DFT results

Task: estimate the r²SCAN result for Se-doped AlP (F-43m, 3.8×10²⁰ cm⁻³, 1.56% of P sites substituted) (periodic array of neutral dopants, at the undoped r2SCAN lattice, no spin-orbit coupling) (remark: not checked against measurements).
Answer: dopant scattering potential for electrons (rms matrix element times cell volume, between states 1.15 Å⁻¹ apart and 0.00 eV from the band edge) 89 eV Å³

Q: What does r²SCAN give for α-Ga2O3:Al (R-3c) with Al_Ga on 3.12% of Ga sites, 1.3×10²¹ cm⁻³ (periodic array of neutral dopants, at the undoped r2SCAN lattice, no spin-orbit coupling) (remark: not checked against measurements)?
A: The dopant scattering potential for electrons (rms matrix element times cell volume, between states 0.70 Å⁻¹ apart and 1.31 eV from the band edge) is 27 eV Å³.

Q: What does HSE06 on r2SCAN geometries give for Se-doped BAs (F-43m, 3.12% of As sites substituted, 1.1×10²¹ cm⁻³) (periodic array of neutral dopants, at the undoped r2SCAN lattice, no spin-orbit coupling) (remark: not checked against measurements)?
A: The dopant scattering potential for electrons (rms matrix element times cell volume, between states 0.66 Å⁻¹ apart and 0.01 eV from the band edge) is 6 eV Å³.

Task: estimate the LAK on r2SCAN geometries result for α-Ga2O3:H (R-3c) with H_O on 2.08% of O sites, 1.3×10²¹ cm⁻³ (periodic array of neutral dopants, at the undoped r2SCAN lattice, no spin-orbit coupling) (remark: not checked against measurements).
Answer: dopant scattering potential for electrons (rms matrix element times cell volume, between states 0.70 Å⁻¹ apart and 1.31 eV from the band edge) 150 eV Å³

Q: What does TASK on r2SCAN geometries give for Re-doped InGaZnO4 (R3m, 11.1% of Zn sites substituted, 1.4×10²¹ cm⁻³) (crystal with Ga and Zn in separate layers, periodic array of neutral dopants, at the undoped r2SCAN lattice, site symmetry 1, no spin-orbit coupling) (remark: not checked against measurements; another form is close in energy, and other methods may prefer it)?
A: The dopant scattering potential for electrons (rms matrix element times cell volume, between states 0.73 Å⁻¹ apart and 1.51 eV from the band edge) is 13 eV Å³.

Task: estimate the TASK on r2SCAN geometries result for R-3c α-Ga2O3 with 1.04% H_O (H concentration 6.5×10²⁰ cm⁻³) (periodic array of neutral dopants, at the undoped r2SCAN lattice, no spin-orbit coupling) (remark: not checked against measurements).
Answer: dopant scattering potential for electrons (rms matrix element times cell volume, between states 0.59 Å⁻¹ apart and 1.04 eV from the band edge) 220 eV Å³

Q: What does TASK on r2SCAN geometries give for R-3c α-Ga2O3 with 1.04% Cl_O (Cl concentration 6.5×10²⁰ cm⁻³) (periodic array of neutral dopants, at the undoped r2SCAN lattice, no spin-orbit coupling) (remark: not checked against measurements)?
A: The dopant scattering potential for electrons (rms matrix element times cell volume, between states 0.59 Å⁻¹ apart and 1.04 eV from the band edge) is 31 eV Å³.

Q: What does HSE06 on r2SCAN geometries give for AlP (F-43m) with S on 1.56% of the P sites (3.8×10²⁰ cm⁻³) (periodic array of neutral dopants, at the undoped r2SCAN lattice, no spin-orbit coupling) (remark: not checked against measurements)?
A: The dopant scattering potential for electrons (rms matrix element times cell volume, between states 1.15 Å⁻¹ apart and 0.00 eV from the band edge) is 71 eV Å³.

Q: What does TASK on r2SCAN geometries give for InAlP2 (P-4m2) with S on 3.12% of the P sites (6.8×10²⁰ cm⁻³) (ordered alloy, periodic array of neutral dopants, at the undoped r2SCAN lattice, no spin-orbit coupling) (remark: not checked against measurements)?
A: The dopant scattering potential for electrons (rms matrix element times cell volume, between states 1.11 Å⁻¹ apart and 0.14 eV from the band edge) is 71 eV Å³.

Task: estimate the TASK on r2SCAN geometries result for cubic SrTiO3 (Pm-3m) with Ge/(Ge+Ti) = 12.5% (2.1×10²¹ cm⁻³) (periodic array of neutral dopants, at the undoped r2SCAN lattice, no spin-orbit coupling) (remark: not checked against measurements).
Answer: dopant scattering potential for electrons (rms matrix element times cell volume, between states 0.80 Å⁻¹ apart and 0.09 eV from the band edge) 86 eV Å³

Task: estimate the r2SCAN on r2SCAN+rVV10 geometries result for 2H-MoTe2 (P63/mmc) with I on 1% of the Te sites (2.6×10²⁰ cm⁻³) (bulk layered crystal, periodic array of neutral dopants, at the undoped r2SCAN+rVV10 lattice, no spin-orbit coupling) (remark: not checked against measurements).
Answer: dopant scattering potential for electrons (rms matrix element times cell volume, between states 0.71 Å⁻¹ apart and 0.00 eV from the band edge) 27 eV Å³

Q: What does HSE06 on r2SCAN geometries give for diamond (Fd-3m) with 1.56% of the C atoms replaced by Sb (2.8×10²¹ cm⁻³) (periodic array of neutral dopants, at the undoped r2SCAN lattice, no spin-orbit coupling) (remark: not checked against measurements)?
A: The dopant scattering potential for electrons (rms matrix element times cell volume, between states 0.88 Å⁻¹ apart and 0.00 eV from the band edge) is 54 eV Å³.

Q: What does TASK on r2SCAN geometries give for Se-doped 3C-SiC (F-43m, 7.6×10²⁰ cm⁻³, 1.56% of C sites substituted) (periodic array of neutral dopants, at the undoped r2SCAN lattice, no spin-orbit coupling) (remark: not checked against measurements)?
A: The dopant scattering potential for electrons (rms matrix element times cell volume, between states 1.44 Å⁻¹ apart and 0.00 eV from the band edge) is 210 eV Å³.